Simulation summary

product complex of the gas-phase ligand exchange SiH2(CH3)(N(CH3)2) + Al(CH3)3 → SiH(CH3)2(N(CH3)2) + AlH(CH3)2, singlet by ωB97X-D3(BJ) => r_Al–H (bond formed during the reaction) 1.62 Å, Mayer bond order of the Al–H bond formed in the reaction 0.92
gas-phase abstraction Al(CH3CH(CH3)O)(CH3)2 + Cl -> Al(CH3CH(CH2)O)(CH3)2 + HCl by ωB97X-D3(BJ) => R_C–H (reacting bond in reactant 1) 1.10 Å, Mayer bond order of the reacting C-H bond in the first reactant 0.97, Al partial charge in the first reactant (Hirshfeld scheme) 0.61 e, Hirshfeld charge of the reaction-site C atom in the first reactant -0.12 e
β-Si3N4(0001) surface terminated with 6.0 NH2 and 6.0 NH per nm², band of the antisymmetric Si-C stretch of CH3 bonded to Si (mixed with the rock of CH3 bonded to Si; skeletal bend at Si bonded to two C, Cl and N; one mode per cell) at the reacting site after the step N-H* + SiMe3Cl → N-SiMe2Cl* + CH4, 1.5 nm² cell by rev-vdW-DF2 (remark: not checked against measurements; the product may have lower forms) => infrared intensity I⊥ (per cell, field perpendicular to the surface plane) 1.6 km/mol
added sulfur atom in amorphous WN, mean over cells, most stable site half filled in equilibrium with ideal triplet S2 gas by RPBE on rescaled r2SCAN geometries (remark: not checked against measurements; the glass itself settled at a site, which makes this unsure; a most stable site has a host atom moved to another place, and a lower one may have been missed; a learned potential made the glass) => gas pressure at 25 °C as log₁₀(p/bar) -12.0, gas pressure at 100 °C as log₁₀(p/bar) -7.6, gas pressure at 400 °C as log₁₀(p/bar) 0.2
SiH3N(CH3)2 adsorbed on Ru/Si-terminated CsCl-type RuSi(110) precovered with 4.1 N(CH3)2 per nm², 0.97 nm² cell by optB88-vdW//rev-vdW-DF2 (remark: the same calculation in rev-vdW-DF2 missed its lab check on clean surfaces; the surface itself rearranges; the layer rearranges into a higher form than its reference, and a lower one may exist; a pose with a barely broken bond is lower; an adsorbed state may be short-lived; it may split as it lands) => change in E_ads with respect to the pristine surface (positive = less strongly bound) 1.04 eV
amorphous oxide of Ga and Zn in the atomic ratio 5:1, O atom (bonded to 2 Ga and 1 Zn; 3.58 Å from the defect) at interstitial H (charge -1; as H on metal; nearest metals Zn at 1.6 Å, Ga at 1.8 Å, Ga at 2.7 Å, Ga at 2.8 Å and Ga at 2.8 Å) by r2SCAN (remark: not checked against measurements; a learned potential made the glass; usually not the lowest form at this charge; without the cell's charged background, about 0.2 eV higher per unit of positive charge; with the core hole its sign may differ) => initial-state O 1s core-level shift (CLS) from the mean O binding energy in the defect-free film 0.11 eV, initial-state contribution to the O 1s binding energy shift, referenced to the same atom with no defect present -0.47 eV
a-SiO2 slab carrying 1.4 free OH per nm² of surface, etch step (*O)Si(OH)3 + H2O(g) → *OH + Si(OH)4(g) (H2O breaking the last Si-O back bond; once the site has reacted with 2 H2O), at the Si that starts bonded to O at 1.62, O at 1.63, O at 1.63 and O at 1.64 Å, whose 1.64 Å bond breaks, 1.45 nm² cell by HSE06-D3(BJ)//r2SCAN+rVV10 (remark: one patch of a glass that a learned potential made; one site of one small amorphous model; the surface is metastable, as it has a lower form) => calculated band gap of the thin slab before the reaction step, including surface states 7.07 eV, E_HOMO (slab, before reaction, vs. vacuum) -9.01 eV, lowest unoccupied orbital energy of the initial slab on the absolute vacuum scale -1.94 eV, calculated band gap of the thin slab at the transition state, including surface states 6.69 eV, calculated band gap Eg of the thin slab after reaction (surface states included, any gas-phase product removed) 7.02 eV, highest occupied orbital energy ε_HOMO of the slab relative to E_vac (post-step, any volatile product removed) -8.66 eV
AlN (aluminum nitride), Sc_Al–Zr_Al, in its lowest form at each charge by HSE06 (remark: its two charges lie on unlike sites or axes; not checked against measurements) => ε(0/-1) − E_VBM at ΔV/V = -1.5% (hydrostatic) 4.781 eV, ε(0/-1) − E_VBM at ΔV/V = +1.5% (hydrostatic) 4.773 eV, Fermi level above EV at which the stable charge state changes between 0 and -1, with -2% biaxial strain in the (001) plane 5.258 eV, Fermi level above EV at which the stable charge state changes between 0 and -1, with +2% biaxial strain in the (001) plane 4.368 eV, (0/-1) charge transition level above the VBM at -1% strain under uniaxial stress along [100], most favorable defect orientation 4.883 eV, (0/-1) charge transition level above the VBM at +1% strain under uniaxial stress along [100], most favorable defect orientation 4.713 eV
Ga2O3 with an amorphous structure, Ga atom (bonded to 6 O at 1.92 to 2.15 Å), defect-free, quenched sample 7 by LAK on r2SCAN geometries (remark: such values missed their lab check; a learned potential made the glass) => ⁷¹Ga quadrupole coupling constant (C_Q) 18.8 MHz
substitutional Mo on Ru sites at the RuAl(110)/TaN(0001) interface (WC-type TaN, Ta-terminated), one solute atom per 1.51 nm², matched at 6:10 surface cells, rotated by 24.7°, TaN strained by 1.6% and -0.5% by r2SCAN (remark: this method missed its lab check; an idealized interface, with no sites tried inside the TaN; its electronic state is unsure; the host has moments that may be an artifact; the conductor would break within itself first) => free-surface minus interface segregation energy per solute atom (Rice-Wang, negative = embrittling), with the solute on the RuAl fracture surface -0.89 eV, segregation-induced change in W_sep per unit area (solute staying on the RuAl fracture surface) -0.09 J m-2
the gas-phase protolysis Mo(CH2CHCH2)4 + HI → Mo(CH2CHCH2)3I + CH3CHCH2 by PW6B95-D3(BJ)//ωB97X-D3(BJ) (remark: the same calculation in ωB97M-V missed its lab check on activation energies) => enthalpy of the singlet transition state for step 1 of 2 relative to the separated reactants at 298 K 48.6 kJ/mol
OH-terminated amorphous InGaZnO4 (6.9 OH nm⁻²), band of the Ga-O stretch of OH bonded to Ga (the higher in wavenumber of 2 such; one mode per cell) at the reacting site before the step O-H* + O-ZnEt* → (O)2Zn* + C2H6 (earlier: ZnEt2 binds at O-H and loses Et as C2H6), 1.2 nm² cell by PBEsol (remark: not checked against measurements; one small patch, and a learned potential made the glass) => infrared intensity I⊥ (per cell, field perpendicular to the surface plane) 8.9 km/mol
TaC (tantalum carbide) in Fm-3m, freestanding 0.63-nm-thick (110)-oriented thin film, 4 atomic layers, 300 K, current along [1-10] by r2SCAN (remark: not checked against measurements) => G_ball/W 6.08 G₀/nm, ballistic electrical conductance divided by cross-section area 0.746 ×10¹⁵ S/m², Sharvin conductance per unit area relative to the bulk value 0.695, fraction of bulk conductivity at the same constant scattering time 0.462
4H-silicon carbide, pair made of vanadium at the silicon position and fluorine in an interstitial position, 4H polytype, charge -1, spin 1/2, on the hexagonal site of Si, about Cs symmetry, nucleus: Si with 4 C at 1.89 to 1.91 Å, 3.11 Å from the atom with the most spin, mean of 2 alike by DD-PBE0 on HSE06 geometries (remark: a mean over unlike nuclei or directions) => site spin magnetisation (Voronoi-cell integration) 0.005 electrons
amorphous oxide of In and Zn in the atomic ratio 1:2, Zn atom (bonded to 4 O; 3.90 Å from the defect) at an O vacancy (charge 0; the missing O was bonded to 2 In and 1 Zn; nearest metals In at 1.6 Å, Zn at 1.6 Å, In at 2.1 Å, Zn at 2.9 Å and Zn at 3.2 Å) by r2SCAN (remark: not checked against measurements; a learned potential made the glass; with the core hole its sign may differ) => initial-state Zn 1s core-level shift (CLS) from the mean Zn binding energy in the defect-free film 0.10 eV, initial-state contribution to the Zn 1s binding energy shift, referenced to the same atom with no defect present 0.06 eV
O vacancy near the interface of SiO2 on Si0.75Ge0.25(001) strained to Si, 0.9 Å into the Si0.75Ge0.25 from interface 1, total charge 0, reaction: Si-Si + HCl → Si-Cl + H-Si by r2SCAN+rVV10 (remark: one path at one site in one model; an end point may not be fully relaxed; more than one step, with one saddle converged; not checked against measurements) => saddle-point energy relative to the neutral site and HCl at infinite separation 0.78 eV